First-principles data

GaSb (gallium(III) antimonide), vacancy–H defect pair (V<sub>Sb</sub>–H<sub>i</sub>), in its lowest form at each charge; hybrid DFT (HSE06) (remark: not checked against measurements); lowest eigenvalue of the elastic dipole tensor in charge state 0 (positive for lattice expansion): -14.4 eV; second-largest principal component of the elastic dipole tensor for charge state 0 (positive if the defect expands the lattice): -2.8 eV; P<sub>1</sub> in the 0 charge state (elastic dipole principal values ordered P<sub>1</sub> ≥ P<sub>2</sub> ≥ P<sub>3</sub>, positive for dilatation of the crystal): 1.3 eV
TaAl<sub>3</sub> (tantalum trialuminide) [I4/mmm], D022 structure, under a constant hydrostatic pressure of 8 GPa, in tension along [100], other stresses relaxed, stress and strain counted from the hydrostatic state; DFT-PBEsol (remark: past the first instability in r2SCAN); true tensile stress at 13.8% strain: 23.7 GPa; true tensile stress at 14.4% strain: 23.4 GPa; true tensile stress at 15% strain: 22.1 GPa
interstitial H in amorphous In-Sn-Zn oxide (In:Sn:Zn = 3:1:2), 145-atom sample no. 6, Fermi level at the conduction band minimum, against ½H2; HISS (remark: a learned potential made the glass; the activation energy is too high, to judge by measurements on In-Ga-Zn oxides); E<sub>f</sub> + E<sub>m</sub> (lowest formation energy, long-range migration barrier), q = +1: 0.30 eV
O vacancy near the interface of monoclinic-phase HfO<sub>2</sub>(001) on an amorphous SiO<sub>2</sub> layer, 6.0 Å into the amorphous SiO2 from interface 1, total charge 0, reaction: Si-Si + HCl → Si-Cl + H-Si; HISS (remark: one path at one site in one model; not checked against measurements); energy of the transition state with respect to the neutral site plus free HCl: 1.85 eV; ΔE<sub>FS</sub> vs. neutral site + HCl(g): -0.30 eV
hydroxylated α-Al2O3(0001), with 15.3 bridging OH per nm², band of the O-H stretch of weakly hydrogen-bonded OH bonded to two Al (2 modes per cell) at the reacting site after the step O-H* + HfCl4 → O-HfCl3* + HCl, 1.4 nm² cell; rev-vdW-DF2 (remark: not checked against measurements; the product may have lower forms); IR intensity per cell from the dynamic dipole normal to the surface: 180 km/mol
Al2O3 on GaN(0001), O atom (bonded to 3 Al at 1.75 to 1.82 Å; 2.6 Å from the defect's centre; 3.3 Å into the amorphous Al2O3 from the interface at the N face (000-1) of GaN) at interstitial H (charge -1; 3.2 Å into the amorphous Al2O3 from the interface at the N face (000-1) of GaN) in a stack; r2SCAN ΔSCF on HSE06 geometries (remark: atoms' shifts narrowly missed their lab check; one small model of the interface; the glass has partly ordered; includes a wider rearrangement of the stack); O 1s core-electron binding energy shift (ΔCEBE), zeroed at the interior average of the amorphous Al<sub>2</sub>O<sub>3</sub> film without the defect: -0.99 eV
SnO2 (P42/mnm) with I on 1.04% of the O sites (5.7×10²⁰ cm⁻³), periodic array of neutral dopants, at the undoped r2SCAN lattice, site symmetry m, no spin-orbit coupling; TASK on r2SCAN geometries (remark: the same calculation in HSE06 missed its lab check; another form is close in energy, and other methods may prefer it); calculated energy gap change due to doping, between the band edges of host character: 0.049 eV
CoSi<sub>2</sub> (cobalt disilicide) [Fm-3m], cleavage fracture on a (111) plane decorated with S_Si substitutional defects, fluorite-type structure, 2.05 S per nm² or 1 per 4 primitive cells of the plane, neutral cell, cut between atomic planes 1.53 Å apart, with Si outermost on both sides; r2SCAN+rVV10 on r2SCAN geometries (remark: not checked against measurements); W<sub>sep</sub>(with S) − W<sub>sep</sub>(pure) per S atom for rigid cleavage: -1.86 eV; maximum traction under rigid separation (estimated at the r2SCAN peak-traction opening): 27.5 GPa; relative change in cohesive strength vs. the pure crystal (estimated at the r2SCAN peak-stress separation): -13.5 %